Crystal & System & Functional & Remark & Bader charge on the reacting Al atom in the transition state [e] \\
\hline
amorphous Al2O3 with 7.2 OH/nm² & reaction O-H* + AlMe2(OiPr) → O-AlMe2* + iPrOH (AlMe2(OiPr) = isopropoxodimethylaluminium) at a full inhibitor layer of bis(dimethylamino)dimethylsilane (bound by SiMe2(NMe2)2 + H* → SiC4H12N* + C2H7N; 1.8 per nm²), less one molecule per cell,, supercell area of 1.11 nm² & r2SCAN+rVV10 & one patch of a glass that a learned potential made; the slab has a lower form & 2.47 \\